According to HSE06 ΔSCF, a Si atom (bonded to 3 C at 1.90 to 1.96 Å and 1 Si at 2.52 Å; 2.2 Å from the defect's centre; 0.6 Å into the 4H-SiC from the interface) at an O vacancy with added H (charge -1; 0.8 Å into the amorphous SiO2 from the interface) in a stack of SiO$_2$-covered 4H-SiC(11$\bar{2}$0) (remark: atoms' shifts narrowly missed their lab check; one small model of the interface; its carriers may lie in a trap of the stack's own; the passivant doesn't stay bonded at the defect; the frozen core made Si's shifts 12% too large in test molecules) has a Si 2p binding energy shift with respect to the same atom without the defect of -1.13 eV.

At the PBEsol ΔSCF on HSE06 geometries level, a Si atom (bonded to 1 H at 1.54 Å, 1 O at 1.70 Å and 2 Si at 2.31 to 2.35 Å; bonded to the added H; 0.7 Å into the Si from the interface) at interstitial H (charge -1; 0.9 Å into the Si from the interface) in a stack of Al$_2$O$_3$/Si(001) (remark: atoms' shifts narrowly missed their lab check; one small model of the interface; the frozen core made Si's shifts 12% too large in test molecules) shows a Si 2p core-level binding-energy shift ΔE$_B$ from the average peak position inside the pristine silicon of 0.76 eV, a Si 2p binding energy shift due to initial-state effects, relative to the line averaged over the silicon interior before the defect is introduced of 0.35 eV and a screening contribution to the Si 2p binding-energy shift with respect to the average inside the silicon without the defect of 0.41 eV.

According to HSE06 ΔSCF on r2SCAN geometries, Va$_{\mathrm{N}}$ in sinoite (disilicon dinitride oxide) (charge +3, atom: Si with 2 O at 1.59 to 1.93 Å, 2 N at 1.68 to 1.70 Å and 1 Si at 2.45 Å, 2.7 Å from the defect) (remark: such values missed their lab check; metastable, as the same atoms form a lower defect; a lower, rearranged state exists; the frozen core may make Si's shifts 10 to 20% too large) has an E$_B$(Si 2p) − E$_B$(Si 2p, perfect crystal) of 2.62 eV.

At the HSE06 ΔSCF level, a Si atom (bonded to 3 Si at 2.34 to 2.38 Å and 1 Sb at 2.62 Å; bonded to the added Sb; 1.0 Å into the Si from the interface) at a Si dangling bond (backed by two O and one Si) with Sb in place of the Si (charge 0; 1.7 Å into the amorphous SiO2 from the interface) in a stack of SiO$_2$/Si(110) (remark: atoms' shifts narrowly missed their lab check; one small model of the interface; the frozen core made Si's shifts 12% too large in test molecules) shows a Si 2p binding energy shift with respect to the same atom without the defect of -0.01 eV.

According to HSE06 ΔSCF, a Si atom (bonded to 3 O at 1.63 to 1.65 Å and 1 Si at 2.36 Å; 1.5 Å from the defect's centre; 4.3 Å into the amorphous SiO2 from the interface at the N face (000-1) of GaN) at an O vacancy (charge 0; 4.1 Å into the amorphous SiO2 from the interface at the N face (000-1) of GaN) in a stack of SiO2 on the polar faces of GaN (remark: atoms' shifts narrowly missed their lab check; one small model of the interface; the frozen core made Si's shifts 12% too large in test molecules) has a ΔBE(Si 2p) vs. the interior mean of defect-free amorphous SiO$_2$ of -0.83 eV.